DFT results

At the r2SCAN molecular dynamics level, one impact of a neutral 25 eV Br atom on clean Si(100)-p(2×2) with buckled dimers (at normal incidence, aiming point 0.1 Å from the highest Si atom, line of incidence 0.10 Å from surface Si and 1.82 Å from Si at a depth of 1.4 Å, substrate at 0 K, depths relative to the highest substrate atom, positive into the substrate) (remark: one trajectory, not a mean) shows a kinetic energy (KE) of the substrate atoms at a simulation time of 66.2 fs of 13.29 eV, a kinetic energy (KE) of the substrate atoms at a simulation time of 102.8 fs of 9.51 eV, a kinetic energy (KE) of the substrate atoms at a simulation time of 210.7 fs of 9.46 eV, a kinetic energy (KE) of the substrate atoms at a simulation time of 314 fs of 7.42 eV and a kinetic energy (KE) of the substrate atoms at a simulation time of 395 fs of 6.59 eV.